First-principles data

## beta-Si3N4 (P6_3/m, No. 176), Ir interstitial, spin magnetic moments of 1 and 0 μB in charge states 0 and -1, respectively
HISS results
remark: such values missed their lab check
PL FWHM (0 K, electron capture, initial charge 0): 0.48 eV